DFT results

* In5Pt3Y2 (space group Cmc2_1, No. 36): r2SCAN E_form -0.86 eV per atom
* ordered Cs0.5K1.5TlBr3 (space group C2/m, No. 12): r²SCAN+rVV10 shifted to the HSE06 gap n(0) 1.80, clamped-ion dielectric permittivity ε(∞) 3.23, index of refraction n for 589 nm light 1.84, long-wavelength Δn 0.015, Δn(589 nm) 0.017, Abbe number 24
* Sn2IrLa8 (space group C2/m, No. 12): r2SCAN magnetization 0.023 T, spin polarization at the Fermi level 6 %
* hcp Cd (space group P6_3/mmc, No. 194): r2SCAN bare Drude plasma energy 7.97 eV, unscreened plasma energy (minimum over polarisation directions) 7.92 eV, lowest plasmon energy 8.34 eV, −ε′/ε″ (633 nm) 0.85, solar energy absorption of an opaque layer 21 %, luminous transmittance of a 10 nm thick film 11 %